Computed values

We ran r2SCAN+U on CsMnGaF6 [Imma, No. 74] and found that its Neel temperature is 8.1 K, its magnetic ordering temperature in the mean-field approximation is 29 K, its Θ_CW is -29 K, its magnon energy bandwidth is 3.0 meV, its maximum spin-wave velocity is 1.7 km/s and its minimum spin-wave velocity is 0.35 km/s.
We ran r²SCAN on the 119Sn Mössbauer spectrum of PdSn [Pnma] and found that its Sn Mössbauer isomer shift with respect to CaSnO3 or SnO2 is 1.96 mm/s, its Mössbauer quadrupole splitting of tin is -0.70 mm/s, its electric field gradient V_zz at Sn is 7.68 ×10²¹ V/m² and its EFG asymmetry parameter η at the Sn site is 0.79.